Computed values

Boltzmann equation in PBEsol run on RbGdCdTe3 [Cmcm], temperature: 300 finished: average fractional linewidth Γ/ω at room temperature from the phonon BTE with PBEsol force constants = 3.31 %, interband tunnelling share of κ_lat at room temperature (Boltzmann equation, PBEsol functional) = 12.39 %
Boltzmann equation in PBEsol run on cubic HgTe [F-43m, #216], temperature: 300 finished: average fractional linewidth Γ/ω at room temperature from the phonon BTE with PBEsol force constants = 3.90 %, interband tunnelling share of κ_lat at room temperature (Boltzmann equation, PBEsol functional) = 3.00 %
Boltzmann equation in PBEsol run on YMg2Cr3S8 [R-3m, #166], temperature: 300 finished: average fractional linewidth Γ/ω at room temperature from the phonon BTE with PBEsol force constants = 0.89 %, interband tunnelling share of κ_lat at room temperature (Boltzmann equation, PBEsol functional) = 2.91 %
Boltzmann equation in PBEsol run on Cu3MgV4O14 [P1, #1], temperature: 300 finished: average fractional linewidth Γ/ω at room temperature from the phonon BTE with PBEsol force constants = 4.60 %, interband tunnelling share of κ_lat at room temperature (Boltzmann equation, PBEsol functional) = 37.86 %
Boltzmann equation in PBEsol run on mcbirneyite (Cu3V2O8), temperature: 300 finished: average fractional linewidth Γ/ω at room temperature from the phonon BTE with PBEsol force constants = 4.95 %, interband tunnelling share of κ_lat at room temperature (Boltzmann equation, PBEsol functional) = 18.94 %
Boltzmann equation in PBEsol run on Fe2VAl [Fm-3m], temperature: 300 finished: average fractional linewidth Γ/ω at room temperature from the phonon BTE with PBEsol force constants = 0.23 %, interband tunnelling share of κ_lat at room temperature (Boltzmann equation, PBEsol functional) = 0.25 %